{"formula": "LaRhGa", "sg": "Pnma", "xc": "DFT (r2SCAN)", "mean interband ε2 from 800 to 2500 nm": 31}
{"formula": "YCu₂Sn", "sg": "P6₃/mmc", "xc": "DFT (r2SCAN)", "mean interband ε2 from 800 to 2500 nm": 22}
{"formula": "Sc₂FeRh", "sg": "P4/mmm", "xc": "DFT (r2SCAN)", "mean interband ε2 from 800 to 2500 nm": 33}
{"formula": "Ti₂Zn₃Ga₃", "sg": "Pmmm", "xc": "DFT (r2SCAN)", "mean interband ε2 from 800 to 2500 nm": 14}